Computed values

At the PET-OMat-S (machine-learned potential) level, NaRu$_{3}$Si$_{2}$ in P6/mmm shows a volume of 16.2 Å³ per atom.

According to r2SCAN, Ga$_{2}$Al$_{3}$P$_{5}$ in C2 has a volume of 20.4 Å³ per atom.

According to PBE, rhombohedral Al2YLuO6 in R32 (biaxially strained by -2% in the (0001) plane) has a volume of 9.9 Å³ per atom.

At the PBE level, Mg$_{4}$Se$_{3}$S in Pm$\bar{3}$m shows a volume of 20.1 Å³ per atom.